Q: What does LAK on r2SCAN geometries give for an O atom (bonded to 2 In and 2 Zn; 3.71 Å from the defect) at interstitial H (charge -1; as H on metal; nearest metals Ga at 1.6 Å, Zn at 2.1 Å, Ga at 3.2 Å, Zn at 3.4 Å and In at 3.7 Å) in a-InGaZnO4 (low density, 4.75 g/cc) (remark: such values missed their lab check; a learned potential made the glass; usually not the lowest form at this charge)?
A: The oxygen-17 quadrupolar coupling C_Q is -1.21 MHz.